Relaxed structures from a DFT study of an N vacancy near the interface of Si3N4 on the polar faces of Al0.25Ga0.75N

They can include metastable forms and reference structures, such as a clean host or a free molecule. Learned potentials proposed many of the starting structures, and made any amorphous part.

A reaction's end (Al20Ga55H23N145Si50, charge +1), relaxed in r2SCAN:
293
Lattice="11.4786 0 0 -0.4415 11.4701 0 -0.3003 -0.2072 23.7841" pbc="T T T"
H 7.258 10.31 0.029
N 10.2 1.183 0.483
N 0.045 6.608 0.532
N 9.174 4.387 0.681
N 6.993 1.964 0.778
N 3.836 2.695 0.826
N 0.755 3.503 0.832
N 6.088 5.01 0.763
N 2.126 8.885 0.837
N 10.564 9.666 0.817
N 4.304 11.065 0.785
N 1.637 0.404 0.942
N 3.103 5.792 0.935
N 8.305 7.356 0.917
N 5.246 8.03 0.908
N 7.468 10.41 1.011
Ga 8.743 2.483 1.246
Ga 10.143 7.842 1.325
Al 9.252 10.954 1.314
Ga 6.537 0.267 1.431
Ga 3.358 0.881 1.441
Al 0.407 1.665 1.357
Ga 5.69 3.173 1.396
Ga 2.583 4.084 1.447
Ga 10.955 4.855 1.395
Ga 7.836 5.558 1.44
Al 4.763 6.258 1.445
Ga 1.792 7.035 1.367
Al 0.84 10.176 1.409
Ga 6.989 8.618 1.543
Ga 3.901 9.314 1.497
N 9.23 10.934 3.231
N 0.36 1.753 3.27
N 8.791 2.513 3.251
N 10.967 4.842 3.307
N 10.105 7.838 3.287
N 0.862 10.073 3.321
N 6.528 0.205 3.375
N 3.49 0.953 3.384
N 5.662 3.32 3.353
N 2.576 4.054 3.397
N 7.826 5.544 3.364
N 4.824 6.326 3.367
N 1.736 7.109 3.366
N 3.897 9.316 3.42
N 6.949 8.609 3.451
Ga 1.683 0.443 3.915
Ga 10.099 1.241 3.935
Ga 6.999 2.015 3.926
Ga 9.204 4.287 3.947
Al 3.042 5.828 3.918
Ga 10.55 9.644 3.924
Ga 3.902 2.755 3.982
Ga 0.806 3.518 3.962
Al 6.088 5.057 3.969
Ga -0.031 6.606 3.986
Ga 8.336 7.339 3.971
Al 5.217 8.076 4.009
Al 2.136 8.853 3.992
Ga 7.458 10.431 3.963
Ga 4.342 11.141 4.028
N 2.998 5.854 5.847
N 1.692 0.469 5.89
N 10.1 1.24 5.888
N 6.989 1.971 5.897
N 3.894 2.763 5.927
N 0.773 3.556 5.921
N 9.254 4.313 5.899
N 6.108 5.056 5.857
N -0.031 6.566 5.942
N 8.339 7.368 5.911
N 5.192 8.137 5.89
N 2.163 8.858 5.896
N 10.54 9.656 5.878
N 7.426 10.462 5.918
N 4.367 11.137 5.981
Al 6.548 0.225 6.51
Ga 3.451 0.976 6.548
Ga 8.765 2.513 6.501
Ga 5.669 3.274 6.521
Ga 2.567 4.065 6.517
Al 10.981 4.814 6.524
Ga 7.876 5.568 6.495
Ga 4.772 6.33 6.512
Al 1.719 7.104 6.49
Ga 10.116 7.881 6.529
Ga 6.978 8.648 6.492
Al 3.891 9.372 6.514
Ga 0.834 10.154 6.543
Ga 9.219 10.929 6.525
Ga 0.386 1.75 6.552
N 6.537 0.237 8.413
N 8.76 2.528 8.444
N 10.987 4.813 8.428
N 7.828 5.578 8.439
N 1.721 7.114 8.385
N 6.946 8.64 8.444
N 3.919 9.342 8.409
N 3.422 1.025 8.516
N 0.421 1.723 8.53
N 5.629 3.313 8.483
N 2.607 4.034 8.483
N 4.823 6.341 8.477
N 10.107 7.928 8.48
N 0.852 10.212 8.523
N 9.226 10.942 8.477
Ga 9.195 4.331 9.034
Al 6.103 5.062 9.042
Ga -0.038 6.622 9.04
Ga 8.319 7.381 9.012
Al 5.22 8.112 9.02
Ga 7.441 10.433 9.028
Ga 4.308 11.153 9.023
Ga 10.089 1.266 9.099
Ga 6.981 2.025 9.058
Al 3.895 2.785 9.08
Ga 0.84 3.542 9.131
Ga 3.019 5.84 9.092
Ga 2.151 8.873 9.11
Al 1.72 0.477 9.158
Ga 10.563 9.714 9.177
N 6.12 5.05 10.939
N 8.34 7.423 10.945
N 5.216 8.127 10.929
N 10.07 1.345 11.047
N 7.029 2.01 11.023
N 3.896 2.8 10.984
N 9.175 4.343 10.969
N 2.967 5.879 11.048
N -0.02 6.671 10.974
N 7.457 10.446 10.981
N 4.267 11.075 10.97
N 1.705 0.489 11.103
N 0.814 3.531 11.138
N 2.179 8.827 11.084
N 10.564 9.786 11.196
Ga 6.485 0.197 11.494
Ga 10.951 4.892 11.538
Ga 6.988 8.657 11.484
Ga 3.508 1.002 11.634
Al 0.355 1.742 11.649
Al 8.761 2.603 11.588
Ga 5.671 3.27 11.599
Ga 7.849 5.66 11.576
Ga 4.781 6.313 11.565
Ga 10.108 7.941 11.614
Al 3.919 9.31 11.595
Al 1.669 7.097 11.706
Ga 9.15 11.07 11.725
Ga 2.6 4.091 11.774
Ga 0.942 10.145 11.858
H 4.01 1.157 13.246
H 0.227 1.52 13.225
N 6.207 -0.082 13.334
N 8.781 2.949 13.414
N 10.716 5.218 13.457
N 8.019 5.89 13.508
N 5.029 6.2 13.482
N 10.001 7.877 13.52
N 6.989 8.627 13.517
N 5.577 3.179 13.624
N 2.958 4.328 13.647
N 1.39 7.164 13.604
N 4.018 8.771 13.565
N 8.95 -0.066 13.706
N 1.508 9.852 13.787
H 6.547 3.383 13.888
H -0.11 4.537 13.879
Si 9.039 4.599 13.947
H 4.184 9.703 13.981
Si -0.235 6.846 14.142
Si 8.418 7.504 14.051
Si 5.419 7.725 14.092
Si 6.997 10.487 14.094
Si 4.579 4.672 14.181
Si 5.548 1.253 14.262
H 0.399 2.652 14.251
Si 2.35 8.409 14.343
H 9.29 11.004 14.307
Si 8.682 1.64 14.557
N 0.508 3.379 14.975
Si 2.137 3.899 15.084
Si 0.705 10.512 15.08
N 7.101 1.509 15.244
N 1.486 0.679 15.423
N 10.47 10.708 15.448
N 3.278 2.683 15.64
N 9.137 4.351 15.609
N 4.714 0.503 15.653
N 10.009 1.83 15.713
N 8.417 7.893 15.742
N 5.665 7.798 15.777
N 6.784 10.349 15.785
N 4.727 4.748 15.922
N -0.437 6.751 15.881
Si 10.543 3.445 15.985
Si -0.169 0.814 16.115
Si 3.031 1.095 16.08
N 2.892 8.268 16.06
H 9.044 5.148 16.224
N 1.952 5.249 16.242
Si 7.016 8.725 16.353
Si 6.45 0.433 16.46
N 0.876 9.656 16.589
Si 4.486 3.22 16.738
Si 9.747 7.542 16.774
Si 4.366 7.898 16.864
Si 0.474 5.713 17
Si 3.457 5.298 17.051
Si 10.829 10.16 17.063
N 11.042 4.161 17.439
Si 2.238 9.235 17.435
N 5.691 2.167 17.482
H 6.547 2.733 17.503
H 3.074 10.434 17.584
H 6.78 6.042 17.698
H 4.576 9.056 17.743
N -0.238 0.271 17.821
N 2.651 1.291 17.752
N 10.09 8.9 17.819
N 9.367 6.373 17.948
N 4.064 6.587 17.943
N 3.515 3.895 18.006
N 7.08 8.809 18.045
N 7.101 0.27 18.113
H 2.248 0.493 18.219
N 0.568 6.72 18.428
H 8.724 2.066 18.586
Si 7.895 5.955 18.655
Si 2.675 2.655 18.774
Si 7.423 10.359 18.795
Si 10.043 3.843 18.891
N 9.639 2.172 19.015
Si 5.941 1.201 19.076
N 8.317 4.379 19.177
Si 10.543 6.462 19.226
N 2.058 8.798 19.186
Si 10.366 0.653 19.301
Si 10.103 9.257 19.538
N 9.002 10.641 19.458
Si 6.506 8.117 19.583
Si 4.262 6.236 19.671
N 5 -0.127 19.789
N 1.299 2.974 19.799
Si 1.575 7.216 19.789
N 10.917 4.926 19.916
N 3.805 2.245 19.98
N 5.411 4.87 20.009
N 2.546 5.806 20.097
N 7.488 6.837 20.104
N 4.888 7.898 20.109
N 6.381 2.463 20.205
N 9.904 7.719 20.186
N 6.641 9.744 20.201
N 2.147 0.271 20.342
Si 7.099 4.022 20.311
Si 1.709 10.014 20.441
Si 1.113 4.598 20.454
N -0.03 9.84 20.494
Si 3.781 0.68 20.645
Si 4.87 3.341 20.601
Si 4.785 9.686 20.688
Si 1.138 1.555 20.906
N 11.004 0.901 21.013
H -0.387 10.667 20.992
Si 8.695 7.332 21.334
N 0.711 7.321 21.417
H 0.179 8.193 21.385
N 3.143 9.851 21.526
Si 7.269 10.063 21.8
N 8.368 0.252 22.044
N 7.343 4.29 22.038
N 0.771 4.787 22.167
N 9.546 5.987 22.215
N 8.205 8.705 22.185
N 4.082 0.907 22.319
N 4.504 3.617 22.259
N 5.528 10.105 22.284
Si 9.814 1.227 22.388
N 1.676 2.263 22.387
N 10.106 3.003 22.381
H 5.465 6.111 22.38
H 7.583 0.779 22.451
Si -0.16 6.203 22.499
Si 8.958 4.369 22.693
Si 5.756 4.724 22.798
Si 4.051 10.8 22.825
Si 3.425 2.38 22.891
Si 0.372 3.314 22.893
H 1.901 8.658 23.599
H 10.216 9.438 23.576
H 7.945 7.316 23.691
H 4.976 7.886 23.672

A reaction's end (Al20Ga55H23N145Si50, charge +1), relaxed in r2SCAN:
293
Lattice="11.4786 0 0 -0.4415 11.4701 0 -0.3003 -0.2072 23.7841" pbc="T T T"
H 7.21 10.316 0.034
N 10.195 1.182 0.484
N 0.033 6.602 0.542
N 9.166 4.385 0.686
N 6.985 1.961 0.78
N 3.83 2.699 0.844
N 0.747 3.498 0.84
N 6.08 5.01 0.772
N 2.118 8.881 0.839
N 10.556 9.662 0.815
N 4.302 11.063 0.804
N 1.632 0.401 0.942
N 3.093 5.788 0.938
N 8.295 7.353 0.914
N 5.234 8.025 0.912
N 7.457 10.408 1.009
Ga 8.735 2.48 1.249
Ga 10.131 7.839 1.325
Al 9.242 10.948 1.308
Ga 6.533 0.266 1.446
Ga 3.351 0.879 1.447
Al 0.4 1.659 1.361
Ga 5.686 3.171 1.404
Ga 10.946 4.849 1.401
Ga 7.829 5.557 1.443
Ga 1.782 7.031 1.371
Al 0.831 10.171 1.408
Ga 2.572 4.083 1.457
Al 4.752 6.254 1.45
Ga 6.979 8.615 1.541
Ga 3.891 9.309 1.503
N 9.216 10.924 3.225
N 0.348 1.741 3.272
N 8.778 2.503 3.252
N 10.954 4.831 3.31
N 10.091 7.828 3.285
N 0.849 10.064 3.319
N 6.517 0.197 3.385
N 3.478 0.943 3.39
N 5.652 3.309 3.358
N 2.564 4.045 3.404
N 7.813 5.535 3.364
N 4.811 6.317 3.369
N 1.723 7.099 3.366
N 6.936 8.6 3.448
N 3.884 9.307 3.425
Ga 1.67 0.431 3.917
Ga 10.085 1.227 3.934
Ga 6.988 2.005 3.934
Ga 9.19 4.276 3.946
Al 3.029 5.819 3.92
Ga 10.534 9.635 3.92
Ga 3.89 2.744 3.986
Ga 0.792 3.506 3.961
Al 6.076 5.048 3.969
Ga -0.046 6.596 3.985
Ga 8.321 7.33 3.97
Al 5.205 8.066 4.01
Al 2.122 8.842 3.99
Ga 7.447 10.419 3.965
Ga 4.33 11.131 4.033
N 2.982 5.839 5.845
N 1.676 0.452 5.891
N 10.081 1.22 5.886
N 6.973 1.954 5.902
N 3.879 2.745 5.931
N 0.757 3.539 5.916
N 9.235 4.296 5.894
N 6.092 5.039 5.854
N -0.049 6.551 5.937
N 8.319 7.351 5.905
N 5.177 8.122 5.888
N 2.146 8.843 5.892
N 10.518 9.642 5.872
N 7.409 10.446 5.917
N 4.352 11.122 5.988
Al 6.536 0.206 6.516
Ga 3.435 0.958 6.549
Ga 0.366 1.735 6.545
Ga 8.75 2.497 6.5
Ga 5.655 3.259 6.521
Ga 2.549 4.05 6.511
Al 10.962 4.796 6.515
Ga 7.858 5.552 6.493
Ga 4.758 6.314 6.508
Al 1.701 7.087 6.484
Ga 10.093 7.866 6.523
Ga 6.963 8.633 6.494
Al 3.875 9.353 6.509
Ga 0.811 10.134 6.533
Ga 9.198 10.909 6.532
N 6.525 0.213 8.423
N 8.744 2.506 8.439
N 10.965 4.786 8.413
N 7.807 5.553 8.431
N 1.7 7.092 8.375
N 6.926 8.62 8.439
N 3.9 9.319 8.402
N 3.4 0.998 8.531
N 0.395 1.704 8.518
N 5.613 3.292 8.482
N 2.587 4.011 8.474
N 4.807 6.316 8.468
N 10.078 7.908 8.466
N 0.821 10.184 8.508
N 9.2 10.916 8.485
Ga 9.174 4.311 9.031
Al 6.088 5.043 9.044
Ga -0.071 6.599 9.013
Ga 8.291 7.356 9.018
Al 5.206 8.086 9.019
Ga 4.302 11.118 9.011
Al 1.676 0.446 9.129
Ga 10.066 1.24 9.096
Ga 6.971 2.006 9.056
Al 3.88 2.771 9.062
Ga 0.817 3.522 9.121
Ga 3.004 5.819 9.076
Ga 2.127 8.853 9.095
Ga 7.42 10.397 9.06
Ga 10.536 9.684 9.179
N 6.098 5.021 10.943
N -0.065 6.641 10.932
N 8.307 7.385 10.932
N 5.19 8.096 10.907
N 10.053 1.31 11.041
N 7.026 1.996 11.019
N 3.881 2.772 10.98
N 9.156 4.314 10.96
N 2.947 5.85 11.025
N 7.425 10.407 11.022
N 4.253 11.044 10.976
N 1.654 0.448 11.08
N 0.794 3.505 11.127
N 2.149 8.806 11.062
N 10.536 9.752 11.201
Ga 6.477 0.181 11.502
Ga 3.452 0.962 11.454
Ga 10.927 4.872 11.524
Al 0.326 1.722 11.644
Al 8.762 2.58 11.585
Ga 5.666 3.246 11.588
Ga 7.831 5.63 11.604
Ga 4.76 6.294 11.569
Al 1.623 7.063 11.636
Ga 10.059 7.902 11.611
Ga 6.955 8.604 11.573
Al 3.896 9.259 11.584
Ga 9.124 11.036 11.733
Ga 2.572 4.079 11.767
Ga 0.907 10.097 11.869
H 0.231 1.513 13.223
N 6.127 0.112 13.337
H 3.8 1.188 13.271
N 8.882 2.932 13.408
N 10.724 5.198 13.447
N 8.019 5.785 13.532
N 4.987 6.155 13.48
N 1.322 7.119 13.49
N 9.935 7.826 13.508
N 6.931 8.334 13.479
N 4.003 8.715 13.515
N 5.515 3.109 13.644
N 2.951 4.295 13.632
N 9.029 0.033 13.732
N 1.527 9.799 13.797
H 6.495 3.215 13.93
H -0.076 4.537 13.859
Si 9.087 4.565 13.954
Si 8.337 7.442 14.047
H 4.148 9.631 13.965
Si 5.124 1.283 14.109
Si -0.272 6.835 14.104
Si 5.426 7.686 14.077
Si 4.564 4.663 14.173
Si 2.329 8.289 14.249
H 0.43 2.658 14.262
H 9.275 10.965 14.306
Si 6.957 11.224 14.395
Si 8.889 1.711 14.598
N 0.538 3.408 14.961
Si 2.146 3.923 15.081
Si 0.876 10.524 15.135
N 7.355 1.354 15.276
N 1.531 0.73 15.378
N 3.297 2.717 15.639
N 9.189 4.295 15.62
N 10.656 10.611 15.569
N 4.697 0.586 15.656
N 10.151 1.824 15.772
N 5.577 7.871 15.792
N 8.39 7.908 15.75
N 6.721 10.406 15.844
N 4.755 4.758 15.911
N -0.409 6.79 15.866
N 2.751 7.975 15.896
Si 10.63 3.454 16.018
Si 3.02 1.149 16.106
Si -0.083 0.766 16.157
H 9.05 5.088 16.234
N 1.971 5.227 16.263
Si 6.968 8.767 16.305
Si 6.449 0.571 16.542
Si 4.525 3.239 16.721
Si 9.762 7.596 16.75
Si 4.232 7.923 16.833
N 1.275 9.92 16.775
Si 3.487 5.299 17.047
Si 0.505 5.748 16.999
Si -0.369 10.164 17.188
N 5.762 2.176 17.434
N 11.086 4.197 17.46
Si 2.413 8.924 17.479
H 3.855 10.467 17.536
H 6.579 2.786 17.568
H 6.809 6.055 17.672
N 2.637 1.308 17.768
N 10.282 8.896 17.835
N -0.119 0.293 17.887
N 9.396 6.418 17.933
N 4.089 6.575 17.95
H 3.652 11.089 17.911
N 3.572 3.888 18.009
N 7.025 8.851 18.02
N 7.109 0.315 18.183
H 2.125 0.538 18.177
N 0.622 6.733 18.441
Si 7.924 5.986 18.63
H 8.711 2.091 18.691
Si 2.708 2.669 18.79
Si 7.426 10.374 18.799
Si 10.067 3.866 18.895
N 9.673 2.189 18.998
Si 5.973 1.211 19.167
N 8.338 4.41 19.176
Si 10.573 6.49 19.211
Si 10.393 0.665 19.305
N 2.055 8.794 19.27
N 9.025 10.645 19.426
Si 6.502 8.134 19.558
Si 10.137 9.268 19.55
Si 4.266 6.253 19.674
N 1.337 2.987 19.818
N 5.05 -0.106 19.892
N 10.939 4.953 19.919
Si 1.591 7.218 19.854
N 3.858 2.237 19.974
N 5.421 4.894 20.026
N 2.564 5.808 20.137
N 7.497 6.86 20.08
N 4.888 7.92 20.104
N 6.41 2.512 20.22
N 9.918 7.729 20.186
N 6.665 9.742 20.214
Si 7.107 4.086 20.315
N 2.167 0.278 20.366
Si 1.13 4.609 20.469
N -0.028 9.855 20.547
Si 1.712 10.021 20.489
Si 4.885 3.363 20.617
Si 3.794 0.69 20.69
Si 4.804 9.683 20.725
Si 1.15 1.563 20.917
N 11.013 0.915 21.022
H -0.391 10.683 21.036
Si 8.703 7.338 21.328
H 0.186 8.2 21.42
N 0.711 7.324 21.456
N 3.157 9.86 21.566
Si 7.287 10.057 21.812
N 8.378 0.254 22.038
N 7.339 4.326 22.046
N 0.77 4.788 22.18
N 9.545 5.989 22.215
N 8.225 8.703 22.195
N 4.5 3.629 22.268
N 5.548 10.099 22.314
N 4.09 0.919 22.358
Si 9.817 1.233 22.394
N 1.68 2.269 22.4
N 10.102 3.009 22.385
H 5.448 6.126 22.397
H 7.592 0.773 22.452
Si -0.168 6.199 22.514
Si 8.954 4.377 22.701
Si 5.75 4.74 22.809
Si 3.424 2.391 22.913
Si 0.37 3.316 22.902
Si 4.065 10.806 22.85
H 1.897 8.652 23.602
H 10.204 9.429 23.574
H 7.938 7.313 23.688
H 4.961 7.88 23.675

A reaction's end (Al20Ga55H23N145Si50, charge +1), relaxed in r2SCAN:
293
Lattice="11.4786 0 0 -0.4415 11.4701 0 -0.3003 -0.2072 23.7841" pbc="T T T"
H 7.248 10.309 0.029
N 10.198 1.186 0.486
N 0.04 6.612 0.537
N 9.172 4.389 0.687
N 6.991 1.964 0.78
N 3.835 2.696 0.837
N 0.752 3.504 0.84
N 6.085 5.011 0.771
N 2.123 8.885 0.839
N 10.561 9.667 0.817
N 4.302 11.065 0.789
N 1.635 0.404 0.945
N 3.1 5.792 0.939
N 8.301 7.357 0.918
N 5.242 8.029 0.912
N 7.464 10.41 1.01
Ga 8.74 2.484 1.251
Ga 10.138 7.844 1.327
Al 9.248 10.953 1.313
Ga 6.536 0.266 1.436
Ga 3.356 0.88 1.446
Al 0.405 1.665 1.362
Ga 5.689 3.172 1.403
Ga 10.952 4.857 1.4
Ga 7.834 5.56 1.445
Ga 1.789 7.034 1.37
Al 0.837 10.175 1.411
Ga 2.58 4.084 1.455
Al 4.759 6.258 1.451
Ga 6.985 8.618 1.545
Ga 3.898 9.313 1.5
N 9.224 10.93 3.23
N 0.356 1.749 3.274
N 8.786 2.51 3.254
N 10.963 4.839 3.31
N 10.1 7.835 3.288
N 0.857 10.07 3.322
N 6.524 0.201 3.378
N 3.487 0.949 3.39
N 5.659 3.315 3.358
N 2.574 4.051 3.403
N 7.822 5.541 3.366
N 4.82 6.323 3.371
N 1.732 7.105 3.367
N 3.893 9.313 3.424
N 6.945 8.606 3.452
Ga 1.679 0.438 3.919
Ga 10.094 1.235 3.937
Ga 6.995 2.01 3.932
Ga 9.2 4.284 3.949
Al 3.038 5.825 3.922
Ga 10.543 9.641 3.925
Ga 3.899 2.75 3.987
Ga 0.801 3.515 3.964
Al 6.084 5.054 3.971
Ga -0.036 6.604 3.988
Ga 8.331 7.336 3.974
Al 5.213 8.072 4.012
Al 2.132 8.849 3.993
Ga 7.454 10.426 3.966
Ga 4.34 11.137 4.034
N 2.993 5.848 5.849
N 1.687 0.461 5.895
N 10.092 1.23 5.888
N 6.984 1.962 5.902
N 3.889 2.755 5.933
N 0.768 3.55 5.92
N 9.249 4.306 5.899
N 6.103 5.048 5.857
N -0.036 6.561 5.941
N 8.333 7.361 5.911
N 5.188 8.13 5.891
N 2.158 8.851 5.895
N 10.53 9.651 5.878
N 7.42 10.455 5.919
N 4.363 11.13 5.989
Al 6.547 0.216 6.518
Ga 0.377 1.745 6.546
Ga 8.761 2.507 6.502
Ga 5.667 3.267 6.523
Ga 2.561 4.06 6.516
Al 10.976 4.809 6.523
Ga 7.87 5.562 6.496
Ga 4.768 6.323 6.515
Al 1.714 7.097 6.491
Ga 10.108 7.874 6.531
Ga 6.974 8.642 6.498
Al 3.887 9.362 6.514
Ga 0.824 10.142 6.54
Ga 9.21 10.919 6.534
Ga 3.447 0.967 6.551
N 6.537 0.225 8.425
N 8.757 2.519 8.442
N 10.983 4.806 8.424
N 7.821 5.565 8.435
N 1.717 7.105 8.383
N 6.94 8.631 8.444
N 3.913 9.33 8.407
N 3.414 1.011 8.532
N 0.408 1.717 8.519
N 5.626 3.301 8.484
N 2.601 4.025 8.483
N 4.819 6.327 8.477
N 10.1 7.918 8.476
N 0.837 10.194 8.516
N 9.212 10.928 8.487
Ga 9.191 4.324 9.033
Al 6.102 5.052 9.046
Ga -0.045 6.617 9.039
Ga 8.31 7.369 9.019
Al 5.218 8.098 9.027
Ga 4.314 11.13 9.014
Al 1.69 0.46 9.128
Ga 10.079 1.253 9.1
Ga 6.983 2.017 9.062
Al 3.894 2.783 9.067
Ga 0.831 3.534 9.126
Ga 3.014 5.833 9.092
Ga 2.144 8.862 9.111
Ga 7.432 10.411 9.062
Ga 10.549 9.699 9.185
N 6.116 5.028 10.944
N 8.334 7.401 10.931
N 5.203 8.108 10.918
N 10.067 1.328 11.044
N 7.04 2.007 11.027
N 3.896 2.783 10.986
N 9.18 4.331 10.961
N 2.958 5.864 11.046
N -0.022 6.665 10.969
N 7.434 10.425 11.022
N 4.263 11.057 10.979
N 1.667 0.466 11.075
N 0.808 3.518 11.131
N 2.171 8.819 11.082
N 10.548 9.774 11.205
Ga 6.486 0.194 11.512
Ga 3.463 0.974 11.459
Ga 10.949 4.89 11.533
Al 0.34 1.736 11.646
Al 8.776 2.598 11.589
Ga 5.68 3.255 11.599
Ga 7.851 5.644 11.593
Ga 4.777 6.299 11.569
Ga 10.085 7.922 11.62
Ga 6.976 8.618 11.564
Al 3.915 9.276 11.604
Al 1.662 7.089 11.707
Ga 9.129 11.058 11.741
Ga 2.584 4.086 11.772
Ga 0.923 10.119 11.861
H 0.259 1.522 13.228
N 6.105 0.097 13.344
H 3.789 1.187 13.289
N 8.878 2.963 13.41
N 10.758 5.223 13.456
N 8.043 5.809 13.511
N 4.996 6.148 13.477
N 9.973 7.847 13.518
N 6.955 8.343 13.462
N 2.951 4.295 13.641
N 1.391 7.175 13.604
N 4.033 8.739 13.556
N 9.003 0.074 13.71
N 5.51 3.104 13.657
N 1.516 9.861 13.785
H 6.487 3.209 13.949
H -0.052 4.553 13.869
Si 9.104 4.593 13.951
Si 8.364 7.455 14.031
H 4.244 9.655 13.986
Si 5.111 1.269 14.13
Si -0.239 6.859 14.139
Si 5.466 7.669 14.067
Si 4.564 4.659 14.176
H 0.426 2.67 14.275
Si 2.37 8.412 14.335
H 9.275 11.037 14.321
Si 6.954 11.224 14.387
Si 8.864 1.734 14.593
N 0.537 3.414 14.979
Si 2.148 3.926 15.091
Si 0.704 10.503 15.083
N 7.333 1.349 15.275
N 1.499 0.669 15.444
N 10.469 10.726 15.459
N 3.272 2.687 15.647
N 9.183 4.336 15.619
N 4.684 0.558 15.684
N 8.403 7.888 15.732
N 10.117 1.875 15.778
N 5.654 7.785 15.769
N 6.72 10.385 15.829
N 4.734 4.744 15.916
N -0.432 6.763 15.883
Si 10.615 3.487 16.021
Si 3.001 1.113 16.134
N 2.892 8.279 16.06
Si -0.123 0.809 16.161
H 9.037 5.127 16.232
N 1.975 5.272 16.253
Si 6.997 8.749 16.298
Si 6.433 0.549 16.537
N 0.865 9.641 16.587
Si 4.497 3.225 16.726
Si 9.727 7.543 16.761
Si 4.371 7.909 16.855
Si 0.496 5.754 17.008
Si 3.481 5.307 17.057
Si 10.822 10.147 17.065
N 5.743 2.17 17.439
Si 2.239 9.242 17.43
N -0.388 4.197 17.471
H 6.557 2.784 17.566
H 3.051 10.462 17.57
H 6.789 6.033 17.69
H 4.559 9.067 17.743
N -0.212 0.253 17.848
N 2.606 1.319 17.784
N 10.072 8.897 17.82
N 9.376 6.372 17.947
N 4.079 6.596 17.947
N 3.547 3.895 18.009
N 7.062 8.827 18.018
N 7.106 0.303 18.166
H 2.173 0.534 18.246
N 0.576 6.749 18.439
H 8.748 2.08 18.593
Si 7.903 5.96 18.65
Si 2.685 2.68 18.798
Si 7.42 10.361 18.789
Si 10.063 3.86 18.905
N 9.668 2.184 19.012
Si 5.953 1.197 19.137
N 8.327 4.385 19.186
Si 10.548 6.478 19.226
N 2.07 8.814 19.189
Si 10.373 0.653 19.311
Si 10.099 9.262 19.537
N 8.999 10.648 19.46
Si 6.506 8.126 19.557
Si 4.267 6.251 19.675
N 5 -0.127 19.811
N 1.317 2.996 19.825
Si 1.582 7.234 19.798
N 10.926 4.947 19.933
N 3.831 2.243 19.977
N 5.414 4.88 20.019
N 2.551 5.821 20.103
N 7.487 6.847 20.093
N 4.891 7.905 20.111
N 6.388 2.484 20.217
N 9.904 7.726 20.191
N 6.644 9.742 20.199
Si 7.103 4.047 20.321
N 2.146 0.281 20.356
Si 1.709 10.023 20.444
Si 1.121 4.62 20.471
N -0.029 9.845 20.491
Si 4.874 3.353 20.615
Si 3.779 0.682 20.66
Si 4.788 9.679 20.697
Si 1.139 1.565 20.92
N 11.005 0.908 21.023
H -0.388 10.666 20.997
Si 8.691 7.337 21.333
N 0.713 7.333 21.426
H 0.179 8.203 21.391
N 3.143 9.856 21.533
Si 7.271 10.063 21.798
N 8.368 0.256 22.047
N 7.341 4.304 22.047
N 0.775 4.798 22.182
N 9.543 5.993 22.219
N 8.205 8.707 22.189
N 4.084 0.912 22.331
N 4.5 3.624 22.268
N 5.531 10.106 22.288
Si 9.813 1.232 22.395
N 1.677 2.269 22.401
N 10.107 3.01 22.386
H 5.457 6.117 22.39
H 7.586 0.774 22.469
Si -0.163 6.212 22.505
Si 8.958 4.377 22.7
Si 5.753 4.732 22.808
Si 4.053 10.802 22.831
Si 3.425 2.383 22.904
Si 0.372 3.323 22.902
H 1.899 8.657 23.602
H 10.212 9.437 23.577
H 7.942 7.317 23.691
H 4.972 7.883 23.675
